Computed values

With r2SCAN, we obtain for orthorhombic V$_6$CrRu (Cmmm, no. 65) a density of states within about 0.2 eV of the Fermi level of 1.095 states/eV per atom.

Calculations on orthorhombic In$_2$Se (diindium selenide) (Fmm2, no. 42) with PBEsol yield a density of states within about 0.2 eV of the Fermi level of 0.350 states/eV per atom and a mean Fermi velocity of 7.064 10⁵ m/s.

With HSE06, we obtain for hexagonal Pd$_5$Pt (P-62m, no. 189) (in the unit cell of Pd$_5$Ni) a density of states within about 0.2 eV of the Fermi level of 1.413 states/eV per atom.

With r2SCAN, we obtain for SrAg2Al2 (P4/nmm) (remark: doubtful) a density of states within about 0.2 eV of the Fermi level of 0.478 states/eV per atom.

Calculations on cubic MnAl (manganese aluminum) (Pm-3m, no. 221) with r2SCAN yield a density of states within about 0.2 eV of the Fermi level of 0.515 states/eV per atom, a mean Fermi velocity of 5.565 10⁵ m/s, a spin polarisation near the Fermi level of -39.41 % and a largest spin moment on one atom of 3.275 μB. Experiment gives MnAl (τ, P4/mmm) an ordered moment of 1.94 μB (for Mn).

Calculations on Mo3Ir2NiSi3 (P3m1) with LDA yield a density of states within about 0.2 eV of the Fermi level of 0.575 states/eV per atom.

Calculations on hexagonal Fe$_4$ZnGaN$_2$ (P-6m2, no. 187) with HSE06 (remark: doubtful: the cell isn't fully relaxed) yield a density of states within about 0.2 eV of the Fermi level of 0.257 states/eV per atom, a spin polarisation near the Fermi level of -1.06 % and a largest spin moment on one atom of 3.465 μB.

With LDA, we obtain for AgMnF3 (Pm-3m, no. 221) a density of states within about 0.2 eV of the Fermi level of 0.214 states/eV per atom, a spin polarisation near the Fermi level of 69.96 %, a largest spin moment on one atom of 3.943 μB, a shear modulus (Hill average) of 21.34 GPa, a Young's modulus (Hill average) of 60.19 GPa and an elastic constant C11 of 166.9 GPa.

With PBEsol, we obtain for orthorhombic Mn$_4$GaTl (Cmmm, no. 65) a density of states within about 0.2 eV of the Fermi level of 1.041 states/eV per atom.

Calculations on Gd3S2F4 (I4/mmm) (+3% uniaxial strain along [001]) with WC (remark: doubtful: the average over energy may be far from the value at the Fermi level itself, and can even change the other way) yield a density of states within about 0.2 eV of the Fermi level of 2.727 states/eV per atom.

Calculations on monoclinic Sr$_2$IrInO$_6$ (C2/m, no. 12) with r2SCAN yield a density of states within about 0.2 eV of the Fermi level of 0.407 states/eV per atom, a spin polarisation near the Fermi level of -99.60 % and a largest spin moment on one atom of 1.161 μB.

Calculations on hexagonal ordered ZrIrGa$_{0.5}$Al$_{0.5}$ (P-6m2, no. 187) with HSE03 yield a density of states within about 0.2 eV of the Fermi level of 0.470 states/eV per atom.

With rSCAN, we obtain for tetragonal Zr$_2$HgSn (P4/mmm, no. 123) a density of states within about 0.2 eV of the Fermi level of 0.708 states/eV per atom and a mean Fermi velocity of 4.236 10⁵ m/s.

With PBEsol, we obtain for an ultrathin sheet of FeOCl (iron(III) oxychloride) (remark: not the ground state) a density of states within about 0.2 eV of the Fermi level of 1.010 states/eV per atom, a spin polarisation near the Fermi level of -46.33 % and a largest spin moment on one atom of 3.310 μB.

Calculations on rhombohedral Nb$_4$W$_2$RhCu (R-3m, no. 166) with HISS yield a density of states within about 0.2 eV of the Fermi level of 0.439 states/eV per atom.

With vdW-DF-cx, we obtain for orthorhombic ordered Hf$_{0.25}$Ti$_{0.75}$Si (Pmmm, no. 47) (-1% [100] uniaxial strain) a density of states within about 0.2 eV of the Fermi level of 0.573 states/eV per atom.

With r2SCAN, we obtain for tetragonal TaO$_2$ (tantalum(IV) oxide) (I4$_1$/amd, no. 141) a density of states within about 0.2 eV of the Fermi level of 0.214 states/eV per atom and an energy relative to the rutile structure of 27.76 meV/atom.

Calculations on tetragonal NbAu$_4$ (I4/mmm, no. 139) with HSE06 yield a density of states within about 0.2 eV of the Fermi level of 0.379 states/eV per atom.

With PBEsol, we obtain for orthorhombic Pb$_2$HgSnS$_4$ (Pmm2, no. 25) a density of states within about 0.2 eV of the Fermi level of 0.139 states/eV per atom.

With r2SCAN, we obtain for monoclinic Hf$_2$ZrVMn$_2$Si$_4$ (Cm, no. 8) (+1.6% [010] uniaxial strain) (remark: doubtful: the average over energy may be far from the value at the Fermi level itself, and can even change the other way) a density of states within about 0.2 eV of the Fermi level of 0.627 states/eV per atom.

Calculations on tetragonal TaCo$_2$Ga (P4/mmm, no. 123) with v2-sregTM yield a density of states within about 0.2 eV of the Fermi level of 0.428 states/eV per atom, a mean Fermi velocity of 3.190 10⁵ m/s, a spin polarisation near the Fermi level of 93.03 % and a largest spin moment on one atom of 1.052 μB.

Calculations on monoclinic Mo$_2$VTe$_6$ (C2/m, no. 12) with TM yield a density of states within about 0.2 eV of the Fermi level of 0.497 states/eV per atom, a spin polarisation near the Fermi level of 23.21 % and a largest spin moment on one atom of 1.555 μB.

With HSE06, we obtain for monoclinic AlBiS$_2$ (P2/c, no. 13) a density of states within about 0.2 eV of the Fermi level of 0.093 states/eV per atom.

With HSE06, we obtain for tetragonal ordered LuSe$_{0.8}$S$_{0.2}$ (I4/mmm, no. 139) (-3% isotropic strain within the (001) plane) a density of states within about 0.2 eV of the Fermi level of 0.258 states/eV per atom.

With PBEsol, we obtain for monoclinic Fe$_3$Ni (P2/m, no. 10) a density of states within about 0.2 eV of the Fermi level of 1.025 states/eV per atom, a mean Fermi velocity of 2.686 10⁵ m/s, a spin polarisation near the Fermi level of -36.85 % and a largest spin moment on one atom of 2.455 μB.

With GAM, we obtain for rhombohedral TiV$_3$C$_3$ (R3m, no. 160) (-3% isotropic strain within the (0001) plane) a density of states within about 0.2 eV of the Fermi level of 0.563 states/eV per atom, an energy relative to the unstrained cell of 23.49 meV/atom and a mean in-plane stress, positive in tension of -12.98 GPa.

With r2SCAN+rVV10, we obtain for monoclinic FePdNi (C2/m, no. 12) a density of states within about 0.2 eV of the Fermi level of 0.611 states/eV per atom, a spin polarisation near the Fermi level of -58.39 % and a largest spin moment on one atom of 3.191 μB.

Calculations on Au2GeTe3 (Imm2) with LDA yield a density of states within about 0.2 eV of the Fermi level of 0.263 states/eV per atom.

With PBEsol, we obtain for rhombohedral Hf$_6$NO (R-3, no. 148) (3 GPa) a density of states within about 0.2 eV of the Fermi level of 0.503 states/eV per atom.

Calculations on cubic TiCu$_5$ (F-43m, no. 216) (+1.5% [110] uniaxial strain) with r2SCAN yield a density of states within about 0.2 eV of the Fermi level of 0.668 states/eV per atom, an energy relative to the unstrained cell of 1.655 meV/atom and a uniaxial stress, positive in tension of 2.744 GPa.

With MS-PBEl, we obtain for rhombohedral MgAg$_4$As$_2$ (R-3m, no. 166) a density of states within about 0.2 eV of the Fermi level of 0.139 states/eV per atom.

Calculations on orthorhombic TiFe$_2$Si$_3$ (Cmmm, no. 65) with r2SCAN yield a density of states within about 0.2 eV of the Fermi level of 0.615 states/eV per atom, a shear modulus (Hill average) of 88.87 GPa, a Young's modulus (Hill average) of 226.8 GPa, a Poisson's ratio (Hill average) of 0.276, a longitudinal speed of sound in a polycrystal of 7.682 km/s and a transverse speed of sound in a polycrystal of 4.272 km/s.